Computed values

formula; case; functional; remark; length of the Cl–P bond [Å]; interatomic distance of the Cl-Ti bond (adsorbate to substrate) [Å]; height above the topmost non-hydrogen atom of the adsorbate-free surface [Å]
clean TiN(100) surface; "Cl atom (in Cl2P; bonded to P, and to Ti of the surface; one of 2 alike) of reacted PCl3 (split into Cl2P (on Ti) and Cl (on Ti)), adsorbate coverage of 0.86 per nm²"; r²SCAN+rVV10; other products may be lower; 2.19; 2.66; 2.5